First-principles data

Calculations on the reaction C-H* + RuO4 → C-(RuO4·H)* at a full inhibitor layer of bis(dimethylamino)dimethylsilane (bound by SiMe2(NMe2)2 + H* → SiC4H12N* + C2H7N; 0.7 per nm²) on methylated a-SiO2 (SiOCH model) with 2.8 Si-CH3 and 1.4 OH per nm² (supercell area 1.45 nm², p_gas = 10 Pa) with transition-state theory on rev-vdW-DF2//r²SCAN+rVV10 (remark: not checked against measurements; one patch of a glass that a learned potential made; the slab may have a lower form; with estimated vibrations) yield a common logarithm of the net per-site reaction rate in s⁻¹ at 150 °C, competition from other reactions ignored of -10.2, a common logarithm of the net per-site reaction rate in s⁻¹ at 250 °C, competition from other reactions ignored of -8.4 and a common logarithm of the net per-site reaction rate in s⁻¹ at 350 °C, competition from other reactions ignored of -8.6.